r²SCAN on HSE06 geometries predicts that Ga on Si's site next to P on Si's site in alpha-quartz SiO2 (P3221) (charge -1, spin 1/2, about C1 symmetry, nucleus: Ga with 4 O at 1.79 to 1.83 Å, part of the defect, 3.14 Å from the atom with the most spin) (remark: this charge is never the stable one; the isotropic part lacks core polarization; in a test radical the isotropic part was over 25% off the all-electron value) has a gallium-69 contact hyperfine constant of -4.11 MHz and an axial hyperfine coupling constant b of ⁶⁹Ga (with A∥ = a + 2b) of 0.28 MHz. scalar-relativistic r²SCAN predicts that an isolated Fe⁰–Ag⁰ atom pair (lowest electronic state found, the interaction energy over the bare nuclei's repulsion) (remark: not checked against measurements) has a Coulomb screening factor for atoms 1.3 Å apart of 0.00252, a Coulomb screening factor for atoms 1.4 Å apart of 0.00176, a Coulomb screening factor for atoms 1.5 Å apart of 0.00117, a Coulomb screening factor for atoms 1.6 Å apart of 0.000755, a Coulomb screening factor for atoms 1.8 Å apart of 0.000255 and a Coulomb screening factor for atoms 2 Å apart of -1.21e-06.